ωB97M-V//ωB97X-D3(BJ) gives the gas-phase dissociation IrHF⁻ → IrH⁻ + F (remark: not checked against measurements; unsure, as CCSD(T) disagrees) a dissociation energy at 0 K of 5.42 eV.

ωB97M-V//ωB97X-D3(BJ) gives the gas-phase dissociation BCl2(OH)⁺ → BCl2 + OH⁺ (remark: not checked against measurements) a dissociation energy at 0 K of 8.13 eV.

ωB97M-V//ωB97X-D3(BJ) predicts that the gas-phase dissociation ZrCl3(OMe)⁺ → ZrCl2(OMe)⁺ + Cl (remark: not checked against measurements) has a dissociation energy at 0 K of 1.60 eV.

ωB97M-V//ωB97X-D3(BJ) predicts that the gas-phase dissociation MeNHNH2⁺ → CH3NNH2 + H⁺ (parent molecule: methylhydrazine) (remark: not checked against measurements) has a dissociation energy at 0 K of 9.26 eV.

ωB97M-V//ωB97X-D3(BJ) gives the gas-phase dissociation Se(NH2)(OiPr)⁺ → Se(OiPr)⁺ + NH2 (remark: not checked against measurements; the ion is at best metastable) a dissociation energy at 0 K of 3.01 eV.

ωB97M-V//ωB97X-D3(BJ) predicts that the gas-phase dissociation Si(vinyl)F2⁺ → SiF2 + C2H3⁺ (remark: not checked against measurements) has a dissociation energy at 0 K of 3.06 eV.

ωB97M-V//ωB97X-D3(BJ) gives the gas-phase dissociation InMe3(OH2)⁺ → InMe3 + H2O⁺ (remark: not checked against measurements) a dissociation energy at 0 K of 5.33 eV.

ωB97M-V//ωB97X-D3(BJ) predicts that the gas-phase dissociation ZrCl(OMe)⁺ → Zr(OMe)⁺ + Cl (remark: not checked against measurements) has a dissociation energy at 0 K of 4.69 eV.

ωB97M-V//ωB97X-D3(BJ) predicts that the gas-phase dissociation CoOI⁺ (rearranged) → CoO⁺ + I (remark: not checked against measurements; unsure, as CCSD(T) disagrees) has a dissociation energy at 0 K of 2.11 eV.

ωB97M-V//ωB97X-D3(BJ) predicts that the gas-phase dissociation PbOCl2⁺ → PbOCl⁺ (rearranged) + Cl (remark: not checked against measurements) has a dissociation energy at 0 K of 0.06 eV.

ωB97M-V//ωB97X-D3(BJ) gives the gas-phase dissociation TeMe(SH)⁺ → Te(SH) + CH3⁺ (remark: not checked against measurements) a dissociation energy at 0 K of 3.95 eV.

ωB97M-V//ωB97X-D3(BJ) gives the gas-phase dissociation InBr3(NCMe)⁺ → InBr2(NCMe)⁺ + Br (NCMe: acetonitrile) (remark: not checked against measurements) a dissociation energy at 0 K of 0.72 eV.

ωB97M-V//ωB97X-D3(BJ) gives the gas-phase dissociation RhCp(C4H6)⁺ → Rh(C4H6)⁺ + Cp (ligand: butadiene) (remark: not checked against measurements) a dissociation energy at 0 K of 3.70 eV.

ωB97M-V//ωB97X-D3(BJ) predicts that the OH⁻ + SnCl3 fragmentation channel of gas-phase SnCl3(OH)⁻ (remark: not checked against measurements) has a dissociation energy at 0 K of 4.14 eV.

ωB97M-V//ωB97X-D3(BJ) predicts that the gas-phase dissociation Se(NMe2)(OH)⁻ → Se(OH) + NMe2⁻ (remark: not checked against measurements) has a dissociation energy at 0 K of 1.96 eV.

ωB97M-V//ωB97X-D3(BJ) predicts that the gas-phase dissociation SnF4(SMe2)⁺ (in loosely held pieces) → SnF3(SMe2) + F⁺ (remark: not checked against measurements) has a dissociation energy at 0 K of 12.82 eV.